DFT results

Cs2PdHg2H4 [I4/mmm]
functional: DFT-r2SCAN
m_e* in the ab plane: 0.73 m₀
electron effective mass along c: 0.056 m₀

K2GeSeS2 [#2]
functional: r2SCAN+rVV10
electron effective mass in a direction tilted 8 degrees from the c axis: 0.75 m₀
conduction-band effective mass at 24° from [11−1]: 2.3 m₀
electron eff. mass (12° off the (100) normal): 4.2 m₀

Cr3SeBr7 [#156]
functional: r2SCAN+U+rVV10
m_e* in the ab plane: 0.94 m₀
electron effective mass along c: 4.9 m₀

Pb2TmSbO6 [R-3]
functional: DFT-r2SCAN
m_e* in the ab plane: 0.46 m₀
electron effective mass along c: 0.37 m₀

KCrH4 [#2]
functional: DFT-r2SCAN
electron effective mass m_e* at 10° from a: 2.1 m₀
conduction-band effective mass at 10° from [01−1]: 5.3 m₀
conduction-band effective mass at 20° from [011]: 14 m₀

Cs2Ag2PuTe4 [C2/m]
functional: r2SCAN+rVV10
electron effective mass m_e* at 4° from a: 2.0 m₀
electron effective mass along b: 6.5 m₀
effective electron mass at 4° to the ab-plane normal: 14 m₀

KNiScCl6 [#149]
functional: r2SCAN+U+rVV10
m_e* in the ab plane: 16 m₀
electron effective mass along c: 22 m₀

Cu2Ti3P6TeO24 [#146]
functional: DFT-r2SCAN
electron effective mass along c: 47 m₀

AuCl2 [#2]
functional: r2SCAN+rVV10
electron eff. mass (19° off the (100) normal): 0.68 m₀
electron effective mass in a direction tilted 18 degrees from the c axis: 1.2 m₀
electron effective mass perpendicular to the ac plane: 8.6 m₀

BaAg2SiSe2S2 [#5]
functional: r2SCAN+rVV10
electron effective mass along b: 0.19 m₀
electron effective mass in a direction tilted 7 degrees from the c axis: 0.26 m₀
electron eff. mass (7° off the (100) normal): 0.41 m₀

NaMgHSe [R-3m]
functional: DFT-r2SCAN
m_e* in the ab plane: 0.51 m₀
electron effective mass along c: 0.65 m₀

PtSe2O5 [C2/c]
functional: r2SCAN+rVV10
electron effective mass along b: 0.99 m₀
electron effective mass along c: 1.2 m₀
electron effective mass perpendicular to the bc plane: 17 m₀

RbIrPbH6 [#156]
functional: DFT-r2SCAN
m_e* in the ab plane: 0.58 m₀
electron effective mass along c: 3.4 m₀

Rb2NbSCl5 [#107]
functional: r2SCAN+rVV10
m_e* in the ab plane: 1.4 m₀

MgAl2O4 [P3m1]
functional: DFT-r2SCAN
m_e* in the ab plane: 0.41 m₀
electron effective mass along c: 0.45 m₀

Mn2AlO4 [#62]
functional: r2SCAN+U
electron effective mass along c: 0.78 m₀
electron effective mass along b: 1.7 m₀
electron effective mass along [100]: 12 m₀

Ca2RhSnO6 [#14]
functional: DFT-r2SCAN
electron effective mass in a direction tilted 2 degrees from the c axis: 4.7 m₀
electron effective mass along b: 11 m₀

Th3WN6 [Cmc21]
functional: DFT-r2SCAN
electron effective mass along [100]: 1.4 m₀
electron effective mass along c: 2.5 m₀
electron effective mass along b: 2.8 m₀

MgZnTi2O6 [#15]
functional: DFT-r2SCAN
electron effective mass in a direction tilted 6 degrees from the c axis: 1.3 m₀
electron eff. mass (6° off the (100) normal): 10 m₀
electron effective mass along b: 44 m₀

Li5MnN4 [#59]
functional: DFT-r2SCAN
electron effective mass along c: 1.3 m₀
electron effective mass along b: 2.1 m₀
electron effective mass along [100]: 2.4 m₀

KFeInF6 [C2/c]
functional: r2SCAN+U
electron effective mass along b: 0.61 m₀
electron effective mass along [100]: 0.61 m₀
electron effective mass along c: 0.76 m₀

NaAsBr4 [#15]
functional: r2SCAN+rVV10
electron effective mass perpendicular to the ab plane: 0.65 m₀
electron effective mass along b: 3.1 m₀
electron effective mass along [100]: 3.6 m₀

SrAg6O4 [#52]
functional: DFT-r2SCAN
electron effective mass along b: 0.80 m₀
electron effective mass along [100]: 1.1 m₀
electron effective mass along c: 1.9 m₀

Fe2TiO4 [#15]
functional: r2SCAN+U
electron eff. mass (5° off the (100) normal): 1.0 m₀
electron effective mass in a direction tilted 5 degrees from the c axis: 1.4 m₀
electron effective mass along b: 4.8 m₀